Computed values

crystal & space group & case & method & remark & result \\
\hline
MgAgO2 & Cmmm & - & SCAN & doubtful: it includes the strain energy of another functional's geometry & formation enthalpy -1.50 eV atom⁻¹ \\
RbPN$_{2}$ & I4/mcm & - & HSE06 hybrid DFT & doubtful: it includes the strain energy of another functional's geometry & enthalpy of mixing ΔH$_{mix}$ from the I4/mcm end members RbN$_{3}$ and RbP$_{3}$ 205.4 meV/atom \\
Sn$_{2}$Zr & Cmcm & - & DFT-LDA & doubtful: it includes the strain energy of another functional's geometry & formation enthalpy -0.50 eV atom⁻¹ \\
PbLa$_{2}$SrO$_{6}$ & R-3 & fixed SrLa$_{2}$SnO$_{6}$ cell & DFT (PBEsol) & without LO-TO splitting & top zone-centre optical mode 594 cm-1 \\
Al$_{4}$InN$_{2}$P$_{3}$ & R3m & (10-10) plane strained biaxially by +3% & HISS+SOC & - & cell volume per atom 17.6 Å^3/atom \\
HgRb$_{4}$Sb$_{2}$ & R-3m & - & PET-OMAD-S+D3(BJ) (machine-learned potential) & - & lowest Γ-point phonon frequency excluding acoustic modes (imaginary reported as negative) 39.95 cm-1; lattice thermal conductivity at 300 K, averaged over x, y and z 0.630 W/m·K; phonon thermal conductivity perpendicular to the c-axis at 300 K 0.664 W/m·K; c-axis phonon thermal conductivity κ$_{ph}$ at T = 300 K 0.563 W/m·K; isotropic average of the lattice thermal conductivity tensor at 300 K in the absence of isotopic disorder 0.631 W/m·K \\
RuTi$_{2}$ & Cmcm & - & HISS & - & calculated energy gap 0.00 eV \\
In$_{4}$AsBi$_{3}$ & R3m & fixed Ga$_{4}$AsBi$_{3}$ cell & r2SCAN meta-GGA & - & calculated energy gap 0.00 eV \\